DFT results

| Crystal | Space group | Method | net magnetization [μB/atom] |
|---|---|---|---|
| OsCo | Pm-3m | DFT-LDA | 0.65 |
| BaSrMnSnO6 | P3m1 | GGA-PBE | 0.30 |